Task: estimate the HSEsol result for LaCu2Si3 (P6/mmm).
Answer: density of states within about 0.2 eV of the Fermi level 0.235 states/eV per atom, shear modulus (Hill average) 53.65 GPa, Young's modulus (Hill average) 139.6 GPa, elastic constant C11 180.9 GPa, elastic constant C12 87.81 GPa and elastic constant C13 69.26 GPa

Task: estimate the HISS+SOC result for Ti2IrSi5 (C222) (cell parameters taken from Ti2IrAl5).
Answer: density of states within about 0.2 eV of the Fermi level 0.459 states/eV per atom

Task: estimate the PBEsol result for CoNi2 (I4/mmm) (biaxially strained by +0.5% in the (001) plane).
Answer: density of states within about 0.2 eV of the Fermi level 1.007 states/eV per atom, mean Fermi velocity 3.346 10⁵ m/s, spin polarisation near the Fermi level -68.94 %, largest spin moment on one atom 1.731 μB, energy relative to the unstrained cell 0.574 meV/atom and mean in-plane stress, positive in tension 1.617 GPa

Task: estimate the HSE06 result for CuGaAl (I4mm).
Answer: density of states within about 0.2 eV of the Fermi level 0.293 states/eV per atom and mean Fermi velocity 12.98 10⁵ m/s

Task: estimate the r²SCAN result for NbV5Sn2 (P-4m2).
Answer: density of states within about 0.2 eV of the Fermi level 1.202 states/eV per atom

Q: What does PBEsol+SOC give for 1T-vanadium disulfide?
A: The density of states within about 0.2 eV of the Fermi level is 0.620 states/eV per atom, the largest spin moment on one atom is 0.539 μB and the largest orbital moment on one atom, in size is 0.006 μB.

Q: What does PBEsol give for Sc2HfAlN (P4/mmm) (cell parameters taken from Sc2TiAlN)?
A: The density of states within about 0.2 eV of the Fermi level is 0.493 states/eV per atom, the Drude plasma energy (mean over directions) is 4.263 eV, the Drude plasma energy (in the basal plane) is 4.441 eV, the Drude plasma energy (along c) is 3.882 eV, the resistivity times mean free path, ρλ (mean over directions) is 12.79 10⁻¹⁶ Ω m² and the resistivity times mean free path, ρλ (in the basal plane) is 11.73 10⁻¹⁶ Ω m².

Q: What does HSE06 give for Pb7Si3 (R3m)?
A: The density of states within about 0.2 eV of the Fermi level is 0.322 states/eV per atom.

Q: What does HSE06 give for Li3O (P-31m)?
A: The density of states within about 0.2 eV of the Fermi level is 0.066 states/eV per atom.

Q: What does r²SCAN give for MgZn (Cmcm)?
A: The density of states within about 0.2 eV of the Fermi level is 0.289 states/eV per atom, the mean Fermi velocity is 10.42 10⁵ m/s, the Drude plasma energy (mean over directions) is 7.600 eV and the resistivity times mean free path, ρλ (mean over directions) is 10.41 10⁻¹⁶ Ω m².

Task: estimate the r2SCAN+SOC result for WPt3Cu2 (P4/mmm).
Answer: density of states within about 0.2 eV of the Fermi level 0.572 states/eV per atom

Task: estimate the LDA result for YZn3Ru2 (Cmmm) (cell parameters taken from YZn3Co2).
Answer: density of states within about 0.2 eV of the Fermi level 0.490 states/eV per atom

Task: estimate the HSE12s+SOC result for Sc2HfCu (P4/mmm).
Answer: density of states within about 0.2 eV of the Fermi level 0.905 states/eV per atom, mean Fermi velocity 2.749 10⁵ m/s, shear modulus (Hill average) 44.46 GPa, Young's modulus (Hill average) 112.7 GPa, elastic constant C11 149.0 GPa and elastic constant C12 34.59 GPa

Task: estimate the HSE12 result for Ag2BC2 (I4/mmm).
Answer: density of states within about 0.2 eV of the Fermi level 0.280 states/eV per atom, shear modulus (Hill average) 22.24 GPa, Young's modulus (Hill average) 59.56 GPa, elastic constant C11 181.1 GPa, elastic constant C12 121.6 GPa and elastic constant C13 20.18 GPa

Task: estimate the HSE06+D3(BJ) result for PtNb2S4Se2 (C2/m).
Answer: density of states within about 0.2 eV of the Fermi level 0.134 states/eV per atom

Task: estimate the r²SCAN result for AlGa2Ge (P4/mmm).
Answer: density of states within about 0.2 eV of the Fermi level 0.355 states/eV per atom, Drude plasma energy (mean over directions) 11.50 eV, Drude plasma energy (in the basal plane) 11.14 eV, Drude plasma energy (along c) 12.19 eV, resistivity times mean free path, ρλ (mean over directions) 6.008 10⁻¹⁶ Ω m² and resistivity times mean free path, ρλ (in the basal plane) 6.360 10⁻¹⁶ Ω m²